Co9Hf2Th (R-3m, No. 166) was studied in r2SCAN, where its ρ equals 11.22 g/cm^3, its ΔE vs. competing phases equals 35 meV atom⁻¹, its cohesive energy equals 5.26 eV atom⁻¹ and its N(E_F) equals 1.05 per eV per atom. Within r2SCAN, Sc3Se3S (Cm, No. 8) is found to have a ρ of 4.34 g/cm^3, a ΔE vs. competing phases of 5 meV atom⁻¹, a cohesive energy of 5.26 eV atom⁻¹ and a N(E_F) of 0.31 per eV per atom.